DFT (r2SCAN) predicts that Rb2LiScF6 in Fm-3m, No. 225 has a CBM effective mass of 16.00 m₀. DFT (r2SCAN) predicts that Y4Mg7Si6 in C2/m, No. 12 has an imaginary part of the interband dielectric function at 0.5 eV of 21, an imaginary part of the interband dielectric function at 0.75 eV of 22, an imaginary part of the interband dielectric function at 1 eV of 19, an imaginary part of the interband dielectric function at 1.25 eV of 17, an imaginary part of the interband dielectric function at 1.5 eV of 18 and an imaginary part of the interband dielectric function at 2 eV of 19. DFT (r2SCAN) predicts that ZnMn2S4 in Fd-3m, No. 227 has a stiffness matrix element C11 of 87.1 GPa, a stiffness matrix element C12 of 81.3 GPa and a stiffness matrix element C44 of 44.5 GPa. DFT (r2SCAN) predicts that La3Cu4Ge2 in C2/m, No. 12 has an average Bader charge of La of 1.53 e, an average Bader charge of Cu of -0.56 e and an average Bader charge of Ge of -1.17 e. r2SCAN+U gives Na3Cu(AsO4)(CO3) in P21/m a volume per atom of 12.0 Å^3/atom. r2SCAN+U gives FeV3O8 in P-1, No. 2 an average Bader charge of Fe of 1.97 e, an average Bader charge of V of 2.27 e and an average Bader charge of O of -1.10 e. DFT (r2SCAN) gives Sc2ZrTiO in P4/mmm, No. 123 an O 2p orbital occupancy per atom of 4.9 and an occupied O 2p band center relative to the Fermi level of -6.52 eV. r2SCAN+rVV10 predicts that Rb3PaV2Te6 in C2/m, No. 12 has an effective valence band density of states (300 K) of 8.8e+20 per cm³, an energy separation to the next valence band of the same spin of 0.00 eV and an absolute energy difference between the majority- and minority-spin VBMs of 0.55 eV. r2SCAN+rVV10 shifted to the HSE06 gap predicts that BaAg2RuCl8 in P-1 has a static refractive index n(0) of 2.65, a high-frequency dielectric constant ε∞ of 7.04, a real part of the complex refractive index at 589 nm of 1.83, a long-wavelength birefringence of 0.446, a birefringence at 589 nm of 0.106 and an E_onset (direct absorption, α = 1/μm) of 0.91 eV. hybrid DFT (HSE06) gives Y6AgS4 in Cmcm, No. 63 a theoretical band-gap energy of 0.00 eV. r2SCAN+rVV10 gives C9H4N3OSTl in P21/c, No. 14 an O 2p orbital occupancy per atom of 4.4, an O 2p-band center vs. VBM (occupied states) of -3.64 eV, a N 2p orbital occupancy per atom of 3.3, a N 2p-band center vs. VBM (occupied states) of -4.27 eV, a H 1s orbital occupancy per atom of 0.7 and a H 1s-band center vs. VBM (occupied states) of -6.18 eV. DFT (r2SCAN) predicts that Mg17PdAl11 in Cm, No. 8 has a Bader volume averaged over Mg sites of 8.0 Å^3, a Bader volume averaged over Pd sites of 43.0 Å^3 and a Bader volume averaged over Al sites of 34.8 Å^3. r2SCAN+rVV10 gives YbSe4Br6 in P-1 a ħω_p of 0.53 eV, a square root of the mean-square Fermi velocity of 0.84 ×10⁵ m/s, a ρ0 × λ of 168 ×10⁻¹⁶ Ω m², an ωp,min of 0.25 eV, a ħω_p (max) of 0.79 eV and a product of bulk resistivity and mean free path (ρ0λ) along the optimal axis of 82.8 ×10⁻¹⁶ Ω m². DFT (r2SCAN) predicts that V3AsSe3 in P63/m, No. 176 has a net magnetic moment μ of 0.00 μB/atom. r2SCAN+rVV10 gives AgInBr4 in P-42c, No. 112 a linear pressure coefficient of Eg of -139 meV/GPa, a theoretical V(dE_g/dV) of 1.71 eV, a theoretical volume deformation potential of the minimum direct band gap of 1.71 eV and a B of 12.3 GPa. DFT (r2SCAN) gives V6MnFe5 in Immm, No. 71 a vanadium 3d density of states at the Fermi energy per eV per vanadium atom of 0.68, a manganese 3d density of states at the Fermi energy per eV per manganese atom of 0.29 and an iron 3d density of states at the Fermi energy per eV per iron atom of 0.44.